| crystal | space group | experiment | theory | lattice parameter a [angstrom] | c [angstrom] | ρ_calc [g/cc] | average nearest-neighbour interatomic distance [angstrom] | shortest Te–neighbor distance in the first coordination shell [angstrom] | longest Te bond length in the first coordination shell [angstrom] |
|---|---|---|---|---|---|---|---|---|---|
| 1T-NiTe2 | P-3m1 | a = 3.869, c = 5.308 Å (melonite, cadmium iodide type), density = 7.72 g/cm³ (directly measured) | PBE+D3(BJ) | 3.840 | 5.107 | 7.993 | 2.576 | 2.576 | 2.576 |